Computed values

the aqueous oxidation of the Ge-H bond of GeH(GeH3)2-H (a cluster model of germanium) by HO2⁻, no further explicit waters, etchant at 1 mol/L, one-step oxidation by r²SCAN-D4/SMD//B3LYP-D4 (remark: this method missed its lab check; the change with temperature is unreliable; B3LYP-D4 and ωB97M-V disagree, so the saddle may be misplaced; with so few waters the separated reactants lie too high, so the etchant seems too reactive; ωB97M-V's barriers for Ge and SiGe are far above those from measured etch rates) => log10 k (Eyring, per bond, k in s⁻¹, 80 °C, 1 M etchant) 4.2
the aqueous cleavage of the Si-O bond of Si(OSiH3)2(OH)-OSiH3 (a cluster model of SiO2) by HF with H3PO4, 3 further explicit waters, etchant at 1 mol/L, its parts already together, associative path by r²SCAN-D4/SMD//B3LYP-D4 (remark: this method missed its lab check; the change with temperature is unreliable) => log₁₀(k_TST/s⁻¹) per bond (80 °C, [preassociated etchant] = 1 M) 3.0, log₁₀(k_TST/s⁻¹) per bond (160 °C, [preassociated etchant] = 1 M) 2.7
Ge–Si oxidation reaction between ClO⁻ and the Ge(SiH₃)(OH)₂–SiH₃ molecular cluster model of SiGe in aqueous solution, stepwise oxidative pathway, 1 M etchant, 3 added explicit waters by r²SCAN-D4/SMD//B3LYP-D4 (remark: this method missed its lab check; the change with temperature is unreliable; ωB97M-V's barriers for Ge and SiGe are far above those from measured etch rates) => log10 k (Eyring, per bond, k in s⁻¹, 80 °C, 1 M etchant) 6.2
aqueous germanium–germanium bond oxidation in the Ge(GeH₃)₂F–GeH₃ cluster model of Ge with peracetic acid as the oxidant, etchant conc. 1 M, single-step oxidation, 3 added explicit H₂O by ωB97M-V/C-PCM//B3LYP-D4 (remark: this method missed its lab check; the change with temperature is unreliable; probably too high, as this functional overestimates saddles with a long O-O bond; ωB97M-V's barriers for Ge and SiGe are far above those from measured etch rates) => log10 k (Eyring, per bond, k in s⁻¹, 80 °C, 1 M etchant) -9.9
germanium Ge-Ge bond oxidation (aqueous, oxidizer H₂O₂, cluster model GeH₂(GeH₃)-GeH₃), etchant conc. 1 M, single-step oxidation, 3 added explicit H₂O by r²SCAN-D4/SMD//B3LYP-D4 (remark: this method missed its lab check; the change with temperature is unreliable; B3LYP-D4 and ωB97M-V disagree, so the saddle may be misplaced; ωB97M-V's barriers for Ge and SiGe are far above those from measured etch rates) => log10 k (Eyring, per bond, k in s⁻¹, 80 °C, 1 M etchant) -4.6
wet-etch step in which HF and H₃O⁺ in water jointly break the Si-O bond of the SiO₂ cluster model Si(OSiH₃)₃-OH, 3 additional explicit water molecules, 1 M preassociated etchant, associative pathway by DLPNO-CCSD(T)/CBS//B3LYP-D4 plus ωB97M-V/SMD solvation (remark: this method missed its lab check; the change with temperature is unreliable) => log₁₀(k_TST/s⁻¹) per bond (80 °C, [preassociated etchant] = 1 M) -1.1
the aqueous cleavage of the Ge-O bond of Ge(OH)3-OH by HF, 3 further explicit waters, etchant at 1 mol/L, associative path by LC-ωPBE-D3(BJ)/SMD//B3LYP-D4 (remark: this method missed its lab check; the change with temperature is unreliable) => log10 k (Eyring, per bond, k in s⁻¹, 80 °C, 1 M etchant) 5.0
reaction in which aqueous peracetic acid oxidizes the germanium–hydrogen bond of the GeH₂(SiH₃)-H cluster model for SiGe, etchant conc. 1 M, single-step oxidation, 3 added explicit H₂O by PBE0-D3(BJ)/SMD//B3LYP-D4 (remark: this method missed its lab check; the change with temperature is unreliable; B3LYP-D4 and ωB97M-V disagree, so the saddle may be misplaced; ωB97M-V's barriers for Ge and SiGe are far above those from measured etch rates) => log10 k (Eyring, per bond, k in s⁻¹, 80 °C, 1 M etchant) -3.9
Zr–N bond-breaking reaction of ZrF₃-NHZr(OH)₃ (a cluster representing an oxidized zirconium nitride surface) with F⁻ in water, 3 additional explicit H₂O, etchant at 1 mol L⁻¹, path starting with binding of the new group at the metal center by ωB97M-V/C-PCM//B3LYP-D4 (remark: this method missed its lab check; the change with temperature is unreliable; the metal has fewer neighbors than in many solids, so may react far more easily than its film; the metal may hold too few waters; ωB97M-V's barriers on metals are below measured ones; forms with a further bridge, which can be much lower, were left out) => log10 k (Eyring, per bond, k in s⁻¹, 80 °C, 1 M etchant) -2.8
the aqueous cleavage of the Ga-N bond of Ga(OH)2(H2O)-NHGa(OH)2(H2O) (a cluster model of GaN) by HBr, 3 further explicit waters, etchant at 1 mol/L, its parts already together, a path on which the metal first binds the new group by LC-ωPBE-D3(BJ)/SMD//B3LYP-D4 (remark: this method missed its lab check; the change with temperature is unreliable; the metal has fewer neighbors than in many solids, so may react far more easily than its film; the metal may hold too few waters; ωB97M-V's barriers on metals are below measured ones; forms with a further bridge, which can be much lower, were left out) => log₁₀(k_TST/s⁻¹) per bond (80 °C, [preassociated etchant] = 1 M) 3.1
Ge-N cleavage by aqueous OH⁻ etchant on surface-oxidized Ge nitride (surface cluster model Ge(OH)₃-NHGe(OH)₃), 3 extra explicit H2O, [etchant] = 1 M, associative pathway by PBE0-D3(BJ)/SMD//B3LYP-D4 (remark: this method missed its lab check; the change with temperature is unreliable) => log10 k (Eyring, per bond, k in s⁻¹, 80 °C, 1 M etchant) 9.1
aqueous-phase oxidation of GeF₃-SnH₃ (a model cluster for GeSn) with H₂O₂ at the Ge-Sn bond, stepwise oxidative pathway, 1 M etchant, 3 added explicit waters by PBE0-D3(BJ)/SMD//B3LYP-D4 (remark: this method missed its lab check; the change with temperature is unreliable) => log10 k (Eyring, per bond, k in s⁻¹, 80 °C, 1 M etchant) -1.8
the aqueous oxidation of the Ge-Si bond of GeH2(SiH3)-SiH3 (a cluster model of SiGe) by Cl2, 3 further explicit waters, etchant at 1 mol/L, one-step oxidation by LC-ωPBE-D3(BJ)/SMD//B3LYP-D4 (remark: this method missed its lab check; the change with temperature is unreliable; ωB97M-V's barriers for Ge and SiGe are far above those from measured etch rates) => log10 k (Eyring, per bond, k in s⁻¹, 80 °C, 1 M etchant) -6.2
aqueous-phase attack of the HF₂⁻ ion that cleaves the Si–N bond of Si(NHSiH₃)₂F-NHSiH₃ (a cluster representing silicon nitride), 3 extra explicit H2O, [etchant] = 1 M, associative pathway by DLPNO-CCSD(T)/CBS//B3LYP-D4 plus ωB97M-V/SMD solvation (remark: this method missed its lab check; the change with temperature is unreliable; ωB97M-V's Si-N barriers are far below those from measured etch rates) => log10 k (Eyring, per bond, k in s⁻¹, 80 °C, 1 M etchant) 4.9
acid hydrolysis of the Si–N bond in SiH₃-NHSiH₃ (a cluster model of H-rich nitride or polysilazane) by H₃O⁺ in aqueous solution, 3 extra explicit H2O, [etchant] = 1 M, associative pathway by DLPNO-CCSD(T)/CBS//B3LYP-D4 plus ωB97M-V/SMD solvation (remark: this method missed its lab check; the change with temperature is unreliable; rough, as its top isn't a saddle; ωB97M-V's Si-N barriers are far below those from measured etch rates) => log10 k (Eyring, per bond, k in s⁻¹, 80 °C, 1 M etchant) 6.3, log10 k (Eyring, per bond, k in s⁻¹, 160 °C, 1 M etchant) 6.2
hydrolysis of Al(OH)₂(H₂O)–OAl(OH)₂(H₂O) (a cluster mimicking Al₂O₃) at the Al–O bond promoted by NH₃(aq), 3 extra explicit H2O, [etchant] = 1 M, hydrolysis pathway by r²SCAN-D4/SMD//B3LYP-D4 (remark: this method missed its lab check; the change with temperature is unreliable; the metal has fewer neighbors than in many solids, so may react far more easily than its film; the metal may hold too few waters; ωB97M-V's barriers on metals are below measured ones; forms with a further bridge, which can be much lower, were left out) => log10 k (Eyring, per bond, k in s⁻¹, 80 °C, 1 M etchant) 7.0
aqueous etch step in which H2O, aided by the F⁻ ion, breaks the Si-O bond of the SiO₂ model cluster Si(OH)₃-OSiH₃, 3 extra explicit H2O, [etchant] = 1 M, associative pathway by r²SCAN-D4/SMD//B3LYP-D4 (remark: this method missed its lab check; the change with temperature is unreliable) => log10 k (Eyring, per bond, k in s⁻¹, 80 °C, 1 M etchant) 1.6
OH⁻ attack on a Ga(OH)₂(H₂O)-PH₂ cluster representing GaP with Ga–P bond rupture in aqueous medium, 1 further explicit water, etchant at 1 mol/L, hydrolysis by r²SCAN-D4/SMD//B3LYP-D4 (remark: this method missed its lab check; the change with temperature is unreliable; the metal has fewer neighbors than in many solids, so may react far more easily than its film; the metal may hold too few waters; with so few waters the separated reactants lie too high, so the etchant seems too reactive; ωB97M-V's barriers on metals are below measured ones) => log10 k (Eyring, per bond, k in s⁻¹, 80 °C, 1 M etchant) -1.8
hydrolytic cleavage of the tin–oxygen bond of the SnO₂ model compound Sn(OH)₃-OSn(OH)₃ by H2O in an aqueous medium, +2 explicit H2O, pure H2O, hydrolysis by PBE0-D3(BJ)/SMD//B3LYP-D4 (remark: this method missed its lab check; the change with temperature is unreliable; rough, as its top isn't a saddle; the metal has fewer neighbors than in many solids, so may react far more easily than its film; the metal may hold too few waters; ωB97M-V's barriers on metals are below measured ones; forms with a further bridge, which can be much lower, were left out) => lg(k/s⁻¹) per bond from Eyring theory in pure H2O at 80 °C 7.2, lg(k/s⁻¹) per bond from Eyring theory in pure H2O at 160 °C 8.2
Ge–H bond cleavage in the germanium cluster model Ge(GeH₃)₂(OH)-H by HF₂⁻ in aqueous solution, 3 extra explicit H2O, [etchant] = 1 M, associative pathway by r²SCAN-D4/SMD//B3LYP-D4 (remark: this method missed its lab check; the change with temperature is unreliable; ωB97M-V's barriers for Ge and SiGe are far above those from measured etch rates) => log10 k (Eyring, per bond, k in s⁻¹, 80 °C, 1 M etchant) -3.4
the aqueous cleavage of the Si-Si bond of SiHF-Si on an edge of a ten-atom cage cut from silicon and capped with H, as on a (100) face (a cluster model of silicon) by HF, 3 further explicit waters, etchant at 1 mol/L, associative path by PBE0-D3(BJ)/SMD//B3LYP-D4 (remark: this method missed its lab check; the change with temperature is unreliable; B3LYP-D4 and ωB97M-V disagree, so the saddle may be misplaced) => log10 k (Eyring, per bond, k in s⁻¹, 80 °C, 1 M etchant) 0.1
wet-etch step in which aqueous HF₂⁻ cleaves Ge(OH)₃-H at the Ge-H bond, 3 extra explicit H2O, [etchant] = 1 M, associative pathway by LC-ωPBE-D3(BJ)/SMD//B3LYP-D4 (remark: this method missed its lab check; the change with temperature is unreliable; ωB97M-V's barriers for Ge and SiGe are far above those from measured etch rates) => log10 k (Eyring, per bond, k in s⁻¹, 80 °C, 1 M etchant) -6.7
F⁻-induced Si–N bond scission in Si(NH₂)₂F-NHSiH₃ (a cluster representing silicon nitride) in water, 6 extra explicit H2O, [etchant] = 1 M, associative pathway by LC-ωPBE-D3(BJ)/SMD//B3LYP-D4 (remark: this method missed its lab check; the change with temperature is unreliable; probably overstates the barrier, as another protonated group would leave first; ωB97M-V's Si-N barriers are far below those from measured etch rates) => log10 k (Eyring, per bond, k in s⁻¹, 80 °C, 1 M etchant) 3.9
H₂F₃⁻ attack on a Si(OSiH₃)₂F-OSiH₃ cluster representing SiO₂ with Si–O bond rupture in aqueous medium, 3 extra explicit H2O, [etchant] = 1 M, associative pathway by ωB97M-V/C-PCM//B3LYP-D4 (remark: this method missed its lab check; the change with temperature is unreliable) => log10 k (Eyring, per bond, k in s⁻¹, 80 °C, 1 M etchant) 2.3
aqueous cleavage of the Si-N bond of Si(SiH3)(NH2)2-NHSiH3 (a cluster model of silicon-rich nitride) by HF2⁻, 3 extra explicit H2O, [etchant] = 1 M, associative pathway by r²SCAN-D4/SMD//B3LYP-D4 (remark: this method missed its lab check; the change with temperature is unreliable; probably overstates the barrier, as another protonated group would leave first; ωB97M-V's Si-N barriers are far below those from measured etch rates) => log10 k (Eyring, per bond, k in s⁻¹, 80 °C, 1 M etchant) 2.3
hydrolysis of MoO₂(OH)–OMoO₂OH (a cluster mimicking MoO₃) at the Mo–O bond promoted by NH₃(aq), 3 extra explicit H2O, [etchant] = 1 M, hydrolysis pathway by ωB97M-V/C-PCM//B3LYP-D4 (remark: this method missed its lab check; the change with temperature is unreliable; the metal has fewer neighbors than in many solids, so may react far more easily than its film; the metal may hold too few waters; ωB97M-V's barriers on metals are below measured ones; forms with a further bridge, which can be much lower, were left out) => log10 k (Eyring, per bond, k in s⁻¹, 80 °C, 1 M etchant) 8.6
Si–O bond-breaking reaction of the SiO₂ model cluster Si(OSiH₃)F₂-OSiH₃ with HF and HCl in water, 3 additional explicit water molecules, 1 M preassociated etchant, associative pathway by PBE0-D3(BJ)/SMD//B3LYP-D4 (remark: this method missed its lab check; the change with temperature is unreliable) => log₁₀(k_TST/s⁻¹) per bond (80 °C, [preassociated etchant] = 1 M) 3.1
OH⁻ attack on a Si(NH₂)₃-N(CH₃)SiH₃ cluster representing SiCN with Si–N bond rupture in aqueous medium, 3 extra explicit H2O, [etchant] = 1 M, associative pathway by LC-ωPBE-D3(BJ)/SMD//B3LYP-D4 (remark: this method missed its lab check; the change with temperature is unreliable; ωB97M-V's Si-N barriers are far below those from measured etch rates) => log10 k (Eyring, per bond, k in s⁻¹, 80 °C, 1 M etchant) 0.8
aqueous cleavage of the Si-Si bond of SiH2-SiH2 in the ring SiH2(SiH2)3 (a cluster model of amorphous silicon) by water, extra explicit H2O: 3, medium: pure water, mechanism: direct with no adduct by r²SCAN-D4/SMD//B3LYP-D4 (remark: this method missed its lab check; the change with temperature is unreliable) => lg(k/s⁻¹) per bond from Eyring theory in pure H2O at 80 °C -1.5, lg(k/s⁻¹) per bond from Eyring theory in pure H2O at 160 °C -0.1
aqueous cleavage of the Si-H bond of Si(OSiH3)3-H (a cluster model of silicon's native oxide) by HF with HCl, 3 additional explicit water molecules, 1 M preassociated etchant, associative pathway by PBE0-D3(BJ)/SMD//B3LYP-D4 (remark: this method missed its lab check; the change with temperature is unreliable) => log₁₀(k_TST/s⁻¹) per bond (80 °C, [preassociated etchant] = 1 M) -2.9
Ti–N bond-breaking reaction of Ti(OH)₃-NHTi(OH)₃ (a cluster representing an oxidized titanium nitride surface) with Cl⁻ in water, 3 additional explicit H₂O, etchant at 1 mol L⁻¹, path starting with binding of the new group at the metal center by PBE0-D3(BJ)/SMD//B3LYP-D4 (remark: this method missed its lab check; the change with temperature is unreliable; a lower path may exist; the metal has fewer neighbors than in many solids, so may react far more easily than its film; the metal may hold too few waters; ωB97M-V's barriers on metals are below measured ones; forms with a further bridge, which can be much lower, were left out) => log10 k (Eyring, per bond, k in s⁻¹, 80 °C, 1 M etchant) -2.4
aqueous cleavage of the Si-Si bond of SiH2(OH)-SiH2CH3 (a cluster model of carbon-doped silicon) by HF2⁻, 3 extra explicit H2O, [etchant] = 1 M, associative pathway by DLPNO-CCSD(T)/CBS//B3LYP-D4 plus ωB97M-V/SMD solvation (remark: this method missed its lab check; the change with temperature is unreliable) => log10 k (Eyring, per bond, k in s⁻¹, 80 °C, 1 M etchant) -3.4